| crystal | symmetry | system | functional | remark | result |
|---|---|---|---|---|---|
| reaction (CH₃)₂NNH₂* → N(CH₃)₂* + NH₂* on Mo(110) precovered with 2.3 (EtCp) per nm² | - | 1.75 nm² of surface per periodic cell | harmonic transition-state theory on r2SCAN+rVV10//rev-vdW-DF2 | the same calculation in rev-vdW-DF2 missed its lab check on clean surfaces' barriers; may be too fast, as any rise to the separated fragments isn't counted | 200 °C forward rate constant, log10(k/s⁻¹) 8.0; 300 °C forward rate constant, log10(k/s⁻¹) 8.8; 400 °C forward rate constant, log10(k/s⁻¹) 9.3 |
| gas-phase dissociative electron attachment e⁻ + Nb(O)Et3 → NbEt3 + O⁻ | - | - | r2SCAN-D4//ωB97X-D3(BJ) | not checked against measurements | 0 K thermochemical threshold energy 6.44 eV |
| amorphous InGaZn₄O₇ capped with amorphous Al₂O₃ | - | O atom (bonded to 3 Al at 1.73 to 1.86 Å; 2.7 Å from the defect's centre; 4.4 Å into the amorphous Al2O3 from the interface) at an O vacancy with added H (charge +3; 2.6 Å into the amorphous Al2O3 from the interface) in a stack | PBEsol ΔSCF on HSE06 geometries | atoms' shifts narrowly missed their lab check; one small model of the interface; includes a wider rearrangement of the stack; atoms move off their sites; the passivant doesn't stay bonded at the defect | change in the same atom's O 1s binding energy on introducing the defect 1.41 eV; ΔEB^initial(O 1s) vs. the same atom without the defect 1.53 eV; contribution of final-state screening to the oxygen 1s XPS shift compared with the same atom without the defect -0.12 eV |
| acidic H₃O⁺-promoted hydrolysis of GeH(OH)₂-GeH₃ in water breaking the Ge-Ge bond (cluster model of Ge) | - | direct mechanism with no adduct intermediate, 3 additional explicit waters, etchant concentration 1 mol/L | r2SCAN-D4/SMD//B3LYP-D4 | this method missed its lab check; probably too high, as the hydronium must stay beside the bond | Gibbs free energy of the reactant complex relative to the separated reactants at 25 °C 21.5 kJ/mol; Gibbs free energy of TS1 (Ge–O formation, Ge–Ge cleavage and H transfer) relative to the separated reactants at 25 °C 181.2 kJ/mol; Gibbs free energy of the intermediate (bond cleaved, new group on the central atom) relative to the separated reactants at 25 °C 163.0 kJ/mol; G(product complex) − G(separated reactants) at 25 °C 20.6 kJ/mol |
| monoclinic ZrO2 | P21/c | Hf on Zr's site next to interstitial O, charge -1, spin 1/2, about C1 symmetry, nucleus: O with 1 Hf at 2.05 Å and 2 Zr at 2.07 to 2.12 Å, 4.48 Å from the atom with the most spin | HSE06 | this charge is never the stable one | spin-up minus spin-down p occupation in the atom's PAW sphere 0.014 electrons |
| an α-In2Se3-type monolayer of AlInSeTe2 (Te-Al-Se-In-Te from the bottom) | - | the polar form is the one with its fourfold metal below, uniform polarization reversal at fixed lattice, starting with the fourfold metal below and sixfold above, s is the path length over all atoms | r2SCAN+rVV10 | not checked against measurements | electrostatic potential jump across the slab at s = 0.36 Å, top minus bottom vacuum -1.12 V; electrostatic potential jump across the slab at s = 0.7 Å, top minus bottom vacuum -1.02 V; electrostatic potential jump across the slab at s = 1.05 Å, top minus bottom vacuum -0.86 V; electrostatic potential jump across the slab at s = 1.4 Å, top minus bottom vacuum -0.66 V; electrostatic potential jump across the slab at s = 1.74 Å, top minus bottom vacuum -0.45 V; electrostatic potential jump across the slab at s = 2.1 Å, top minus bottom vacuum -0.23 V |
| bare β-Ga2O3(010) | - | reaction Ga* + Htfac(g) → Ga(tfac)* + H* (on O) (tfac = trifluoroacetylacetonate) at a top Ga atom (originally bonded to 3 O), 1.37 nm² cell | rev-vdW-DF2//r2SCAN+rVV10 | not checked against measurements; a state may be metastable; the surface is metastable, as it has a lower form | energy of reaction for ligand uptake -3.06 eV |
| amorphous SiO₂ surface bearing 4.1 OH per square nanometer | - | etch step (*O)SiCl3 + Cl2(g) → *OCl + SiCl4(g) (Cl2 breaking the last Si-O back bond; once the site has reacted with 2 HCl), central Si with r(Si–O) = 1.61 Å and r(Si–Cl) = 2.01, 2.03, 2.04 Å before reaction, scissile bond 1.61 Å, A_cell = 1.45 nm² | HSE06-D3(BJ)//r2SCAN+rVV10 | one patch of a glass that a learned potential made; one site of one small amorphous model; the surface is metastable, as it has a lower form | computed E_gap (thin slab, incl. surface states, before reaction) 7.50 eV; HOMO level of the slab before the etch step (E_vac = 0) -9.00 eV; vacuum-aligned LUMO level of the starting slab -1.50 eV |
| Rh(CO) adsorbed on the Rh(100) surface | - | - | optB88-vdW//rev-vdW-DF2 | the same calculation in rev-vdW-DF2 missed its lab check | formation energy taking Rh(s), CH₄(g), H₂O(g) and H₂(g) as the reference states 1.49 eV |
| Si (silicon) | Fd3̄m | substitutional Tl on the Si site at the 30° Shockley partial dislocation, Burgers vector 1/6⟨112⟩, line along ⟨110⟩, glide plane (111), core structure: glide set, with its core atoms paired along the line, one defect per 15.4 Å of line | HSE06 on r2SCAN geometries | not checked against measurements | thermodynamically stable defect charge state at the core, midgap Fermi level -1 e; most stable charge state in the bulk with the Fermi level at mid-gap -1 e; charge transition level ε(+1/0) at the dislocation core, relative to the bulk VBM 0.20 eV; charge transition level ε(0/-1) at the dislocation core, relative to the bulk VBM 0.47 eV; charge transition level ε(0/-1) in the bulk, relative to the VBM 0.20 eV |
| reaction Ir(EtCp)(chd)* + O* → Ir(cyclo[CH2CHCHCHCHCH])(EtCp)* + OH* on Ir(211) precovered with 7.7 O per nm² | - | 1.82 nm² cell, chd: 1,3-cyclohexadiene | optB88-vdW//rev-vdW-DF2 | the same calculation in rev-vdW-DF2 missed its lab check on clean surfaces' barriers; the clean surface's cell may differ in width; it binds differently on the clean surface | ΔEa,app (covered − clean), with gas-phase reference states 3.25 eV |
| freestanding anatase-phase (I41/amd) TiO₂ nanosheet with (101) faces and 4 cation layers | - | 1 O per face swapped for 2 Cl each, both faces, 2×1 cell of area 39 Å² | PBEsol on r2SCAN+rVV10 geometries | not checked against measurements; these methods wrongly put other TiO2 phases below rutile | formation energy relative to bulk rutile (P42/mnm) phase and gas-phase HCl and H₂O at 0 K 18.4 meV per cation; excess energy of the underlying bulk polymorph over bulk rutile (P42/mnm) -63.4 meV per cation |